Computed values

## Al<sub>4</sub>CoGd(012) surface [Pmma, orthorhombic]
r2SCAN meta-GGA results
surface formation energy: 1.50 J/m²

## HfCoSi3 [Cmmm], (131) surface, no spin
r2SCAN meta-GGA results
surface formation energy: 1.70 J/m²